DFT results

Formula & Symmetry & Case & Theory & Remark & Isotropic hyperfine constant a(²⁹Si) [MHz] & ²⁹Si anisotropic hyperfine parameter b (with A∥ = a + 2b) [MHz] \\
\hline
4H-carborundum & - & Ga-Ti pair (Ga_{Si}–Ti_{Si}), 4H polytype, charge 0, spin 1/2, on the hexagonal site of Si and the quasi-cubic site of Si, about Cs symmetry, nucleus: Si with 4 C at 1.85 to 1.90 Å, 1.85 Å from the atom with the most spin, mean of 2 alike & DD-PBE0 on HSE06 geometries & probably depends on the cell's size; the isotropic part lacks core polarization & 11.2 & -0.24 \\
diamond cubic elemental silicon & Fd-3m, No. 227 & Bi-Te pair (Bi_{Si}–Te_{Si}), charge 0, spin 1/2, about C3v symmetry, nucleus: Si with 4 Si at 2.36 Å, 4.48 Å from the atom with the most spin, mean of 3 alike, the higher in isotropic coupling's size of 2 such & PBEsol on HSE06 geometries & probably depends on the cell's size; the isotropic part lacks core polarization & -24.2 & 0.10 \\
β-trisilicon tetranitride & - & vanadium on the Si site, charge -2, spin 3/2, about Cs symmetry, nucleus: Si with 4 N at 1.65 to 1.77 Å, 3.0 Å from the atom with the most spin, mean of 2 alike & DD-PBE0 on HSE06 geometries & the isotropic part lacks core polarization & -9.82 & -0.76 \\
hafnon (hafnium(IV) silicate) & - & Ti on the Hf site, charge -2, spin 1, about Cs symmetry, nucleus: Si with 4 O at 1.60 to 1.63 Å, 3.53 Å from the atom with the most spin & PBEsol on HSE06 geometries & the isotropic part lacks core polarization & -4.64 & 0.46 \\
sinoite (disilicon dinitride oxide) & - & Cr on the Si site, charge -2, spin 2, about C1 symmetry, nucleus: Si with 1 O at 1.65 Å and 3 N at 1.65 to 1.76 Å, 3.03 Å from the atom with the most spin & PBEsol on HSE06 geometries & the isotropic part lacks core polarization & -6.81 & -0.43 \\
low quartz (silicon(IV) oxide) & - & C-K pair (C_{Si}–K_{i}), charge 0, spin 1/2, about C1 symmetry, nucleus: Si with 4 O at 1.60 to 1.64 Å, 2.67 Å from the atom with the most spin & PBEsol on HSE06 geometries & the isotropic part lacks core polarization & -15.9 & -2.01 \\